Simulation summary

compound; space group; functional; net μ_spin (SOC) [μB per formula unit]
Al3Sb3Y10; P-62m; r2SCAN; 1.14
Ga3IrY2; P6_3/mmc; r2SCAN; 0.22
Ba8O18Pt4Y3; Pm-3m; r2SCAN; 0.40
Al2La5Sb; I4/mcm; r2SCAN; 0.93
Au2InY5; I4/mcm; r2SCAN; 0.79
AlBiLa6; P4/mmm; r2SCAN; 1.71
InNb4Te8; Imm2; r²SCAN+rVV10; 0.99
Cl12Cu5Pt; C2/m; r²SCAN+U+rVV10; 3.00